* LaF<sub>3</sub>(0001) surface, ligand transfer F* + Si(CH3)4 → CH3* + SiF(CH3)3, which hands CH3 to a top La atom (originally bonded to 9 F), 1.33 nm² surface cell: r2SCAN+rVV10 (remark: other bonds change too) d_C-La (new bond, product) 2.76 Å